First-principles data

When Ba3Yb2O5Cl2 (I4/mmm) is calculated with r2SCAN shifted to the HSE06 gap, the onset of direct absorption at 1 per μm is 4.98 eV, the theoretical onset above band gap is 0.07 eV, the onset of direct absorption at 10 per μm is 5.82 eV, the direct absorption at 589 nm is 0.00 per μm and the efficiency of an ideal solar cell 0.5 μm thick by direct absorption is 0.0 %.

We ran r2SCAN+SOC on pentaborane(11) (B₅H₁₁) (P2₁/c, #14) and found that its valence spin splitting is 0.00 meV, its valence spin splitting coefficient α is 0.00 eV Å, its conduction spin splitting is 0.00 meV and its conduction spin splitting coefficient α is 0.00 eV Å.